DFT results

underdense amorphous InGaZnO4 of density 4.75 g/cm³, O atom (bonded to 1 In and 2 Zn; 3.46 Å from the defect) at interstitial H (charge +1; as a hydroxyl; nearest metals In at 2.7 Å, In at 2.8 Å, Zn at 2.9 Å, In at 3.2 Å and In at 3.6 Å) by HSE06 on r2SCAN geometries (remark: such values missed their lab check; a learned potential made the glass; includes a lasting rearrangement of the glass) → ¹⁷O quadrupolar coupling constant C_Q 5.88 MHz